Computed values

Crystal	Symmetry	System	Theory	Remark	Net spin moment of the cell [μB]	Largest spin moment on one atom [μB]
magnesium chromite	Cmcm, orthorhombic	F replacing O (next to 3 Cr and 2 Mg), on 1 of 24 sublattice sites	r2SCAN+rVV10	not the ground state	35.02	2.511
AlSiCN	P3m1	Bi substituting for Si, 1 in 18	r2SCAN+D3(BJ)-ATM	-	1	0.194
Sr2OsH6	Fm-3m, cubic	neutral interstitial Os, cell size N_atoms = 72	DFT (LDA)	doubtful: the moment doesn't fit the electron count, so bands are partly filled on this k-mesh	0.556	0.230
HfV2WO10	P4, tetragonal	Ti replacing vanadium, on 1 of 4 sublattice sites	DFT-PBEsol	-	1	0.280
SrB2PtO6	R-3, rhombohedral	Co replacing B, on 1 of 8 sublattice sites	DFT-r2SCAN	doubtful: two programs disagree under PBEsol	4	2.826
wolframite-type ScNbO4	P2/c	Te substituting for Nb, 1 in 4	DFT (LDA)	doubtful	0.474	0.089
zinc gallium selenide	P-42m, tetragonal	Bi replacing Se, on 1 of 16 sublattice sites	DFT (LDA)	doubtful: the moment doesn't fit the electron count, so bands are partly filled on this k-mesh	0.744	0.270
FrPbF3	R3c, rhombohedral	Ga replacing Pb, on 1 of 6 sublattice sites	DFT-r2SCAN	-	1	0.392